First-principles data

When a B–vacancy defect pair (B_Ga–V_Ga) in GaN (spin state with total moment 3 μB for defect charge 0 and 2 μB for defect charge -1, metastable form of the defect at charge -1) is calculated with DD-r2SCAN (remark: the spin is unsure; such values missed their lab check), the emission bandwidth at 0 K for hole capture by a center of charge -1 is 0.34 eV.
When Si-site Sc in alpha-quartz SiO₂ (P3₂21) (total magnetic moment 1 μB for q = 0 and 0 μB for q = -1) is calculated with HSE06 (remark: such values missed their lab check), the emission FWHM at 0 K for electron capture in charge state 0 is 0.69 eV.
When interstitial Zr in diamond cubic Si (Fd-3m) (net spin 2 μB at charge +2 and 3 μB at charge +1) is calculated with r²SCAN (remark: the spin is unsure; such values missed their lab check), the emission FWHM at 0 K for electron capture in charge state +2 is 0.10 eV.
We ran HISS on O-site Br in monoclinic HfO₂ (O sublattice position coordinated by 3 Hf atoms, mean separation 2.08 Å, total spin magnetization 0 μB (charge state +1), 1 μB (charge state 0)) (remark: the host also self-traps holes; such values missed their lab check) and found that its emission bandwidth at 0 K for hole capture by a center of charge 0 is 0.54 eV.